Q: What does B3LYP-D4/C-PCM give for the aqueous-phase Si–N bond cleavage of Si(OSiH3)3–NHSiH3 (silicon oxynitride cluster) involving two HF (3 further explicit waters, etchant at 1 mol/L, its parts already together, associative path) (remark: this method missed its lab check; ωB97M-V's Si-N barriers are far below those from measured etch rates)?
A: The Gibbs free energy increase at 25 °C between the two points that define the ωB97M-V barrier is 50.6 kJ mol⁻¹.

Q: What does B3LYP-D4/C-PCM give for the wet-etch step in which aqueous OH⁻ breaks the In-As bond of the InAs cluster model In(OH)2(H2O)-AsH2 (4 further explicit waters, etchant at 1 mol/L, hydrolysis) (remark: this method missed its lab check; the metal has fewer neighbors than in many solids, so may react far more easily than its film; the metal may hold too few waters; ωB97M-V's barriers on metals are below measured ones)?
A: The Gibbs free energy increase at 25 °C between the two points that define the ωB97M-V barrier is 127.0 kJ mol⁻¹.